Computed values

formula  symmetry  system  theory  remark  smallest-magnitude ¹¹B A-tensor principal component [MHz]  principal ¹¹B hyperfine coupling constant with the second-largest absolute value [MHz]  largest-magnitude principal value of the ¹¹B hyperfine tensor [MHz]  core contribution to A_iso(¹¹B) [MHz]
cubic BN  -  N-on-B antisite, charge +1, spin 1/2, about C3v symmetry, nucleus: B with 4 N at 1.55 to 1.57 Å, 2.8 Å from the atom with the most spin, mean of 3 alike  HSE06  in a test radical the isotropic part was over 25% off the all-electron value  -0.57  -0.80  1.77  0.09
wurtzite GaN  P6_3mc  B–Be defect pair (B_Ga–Be_Ga), charge 0, spin 1/2, about Cs symmetry, nucleus: B with 4 N at 1.60 to 1.67 Å, part of the defect, 1.6 Å from the atom with the most spin  HSE06  in a test radical the isotropic part was over 25% off the all-electron value  -16.7  -24.2  -25.3  2.23
4H-SiC  P6_3mc  B–Sc defect pair (B_Si–Sc_Si), 4H polytype, charge -1, spin 1/2, on the hexagonal site of Si and the quasi-cubic site of Si, about Cs symmetry, nucleus: B with 4 C at 1.69 to 1.82 Å, part of the defect, 1.69 Å from the atom with the most spin  HSE06  in a test radical the isotropic part was over 25% off the all-electron value  -19.1  -23.2  -24.6  1.46